* Cd2SeCl2 in P-3m1, trigonal: r2SCAN+D4 (remark: or more) hole effective mass in the heaviest direction 50 m0
* Pb2HgO2F2 in C2/m, monoclinic: r2SCAN+rVV10 cell volume per atom 18.4 Å³/atom
* Hf2N2Se in Immm, orthorhombic: r2SCAN total magnetic moment per atom 0.00 μ_B/atom
* Sr(PF6)Cl in P4/nmm, tetragonal, gap: G0W0, wavelength: 157, thickness: 500: an independent-particle absorption spectrum (r2SCAN, shifted to G0W0's gap) calculated absorption onset offset E_onset − E_g 0.04 eV, n(157 nm) 1.55, optical birefringence at 157 nm 0.031